## orthorhombic TiNbGe2Si2 (F222)
DFT (PBEsol) results
lattice parameter along the a axis: 4.888 Å
b-axis length: 8.428 Å
cell length c: 8.679 Å
volumetric mass density: 6.357 g/cc
mean nearest-neighbour distance: 2.575 Å
min. internuclear distance: 2.561 Å

## monoclinic WGeSi (C2/m)
DFT (r2SCAN) results
lattice parameter along the a axis: 8.627 Å
b-axis length: 3.267 Å
cell length c: 6.551 Å

## rhombohedral scandium aluminum nitride Sc3Al2N5 (R-3m)
DFT (PBE) results
lattice parameter along the a axis: 3.078 Å
cell length c: 37.62 Å

## RbPb2PBr2 (P-6m2), S substituting for P, 1 in 4
DFT (r2SCAN) results
lattice parameter along the a axis: 4.251 Å
cell length c: 12.56 Å
⟨dNN⟩ (dopant site, 6-fold coordination): 3.046 Å
volumetric strain based on volume per atom: 0.366 %

## monoclinic tin molybdenum selenide SnMoSe4 (P21/m)
PBE+D3(BJ) results
lattice parameter along the a axis: 6.290 Å
b-axis length: 3.580 Å
cell length c: 12.20 Å
volumetric mass density: 6.505 g/cc
mean nearest-neighbour distance: 2.615 Å
interaxial angle β in the conventional cell: 99.48 °

## orthorhombic Al3PAs2 (Imm2), tin on the aluminum site (Sn_Al) (next to 2 As and 2 P), 1 out of 15
DFT (r2SCAN) results
lattice parameter along the a axis: 3.982 Å
b-axis length: 11.95 Å
cell length c: 5.618 Å
⟨dNN⟩ (dopant site, 4-fold coordination): 2.585 Å
volumetric strain based on volume per atom: 1.156 %

## orthorhombic intermetallic Re3Al (Cmcm), gallium on the aluminum site (Ga_Al), 1 out of 6
DFT (r2SCAN) results
lattice parameter along the a axis: 2.818 Å
b-axis length: 11.05 Å
cell length c: 7.554 Å
⟨dNN⟩ (dopant site, 10-fold coordination): 2.675 Å
volumetric strain based on volume per atom: 0.189 %

## Ga5AlP6 (P3m1)
DFT (PBEsol) results
lattice parameter along the a axis: 3.835 Å
cell length c: 18.97 Å

## tetragonal hafnium zirconium oxide HfZr3O8 (P-4m2), lanthanum on the zirconium site (La_Zr) (site 1 of 2), 16.7% La substitution
DFT (PBEsol) results
lattice parameter along the a axis: 3.625 Å
cell length c: 10.53 Å
⟨dNN⟩ (dopant site, 4-fold coordination): 2.339 Å
volumetric strain based on volume per atom: 4.598 %

## trigonal titanium tantalum telluride TiTaTe4 (P-3m1), manganese on the titanium site (Mn_Ti), 1 out of 4
rev-vdW-DF2 results
lattice parameter along the a axis: 3.703 Å
cell length c: 13.40 Å
⟨dNN⟩ (dopant site, 6-fold coordination): 2.695 Å
volumetric strain based on volume per atom: -0.208 %

## MgCdZn3Se5 (R3m)
DFT (PBEsol) results
lattice parameter along the a axis: 4.081 Å
cell length c: 50.48 Å
volumetric mass density: 4.981 g/cc
mean nearest-neighbour distance: 2.472 Å
min. internuclear distance: 2.432 Å

## hexagonal intermetallic CaCu5 (P6/mmm)
DFT (r2SCAN) results
lattice parameter along the a axis: 5.068 Å
cell length c: 3.993 Å
volumetric mass density: 6.689 g/cc
mean nearest-neighbour distance: 2.550 Å
average bond length from Cu to its 6 closest atoms: 2.487 Å
experiment: a = 5.09 Å (hP6)